Calculated properties

Task: estimate the r2SCAN result for La₃NiIr₂Sn₃ (P-62m, No. 189).
Answer: modulus of rigidity (G) 46.0 GPa, Young's modulus 120 GPa, negative ratio of transverse to axial strain 0.30, volumetric mass density 9.88 g/cm³, incompressibility K 102 GPa and A_U 0.04

Task: estimate the r²SCAN+rVV10 result for C₁₀H₁₈CaCl₂N₂O₄ (P2₁/c, No. 14).
Answer: modulus of rigidity (G) 8.3 GPa, Young's modulus 22.1 GPa, negative ratio of transverse to axial strain 0.33, volumetric mass density 1.65 g/cm³, incompressibility K 21.5 GPa and A_U 0.82

Task: estimate the r2SCAN result for NbAuZnAl (Pmmm, No. 47).
Answer: modulus of rigidity (G) 70.0 GPa, Young's modulus 182 GPa, negative ratio of transverse to axial strain 0.30, volumetric mass density 9.94 g/cm³, incompressibility K 152 GPa and A_U 0.31

Q: What does r²SCAN+rVV10 give for La₄N₂Se₃ (C2/c, No. 15)?
A: The modulus of rigidity (G) is 33.5 GPa, the Young's modulus is 86.3 GPa, the negative ratio of transverse to axial strain is 0.29, the volumetric mass density is 6.01 g/cm³, the incompressibility K is 66.5 GPa and the A_U is 0.45.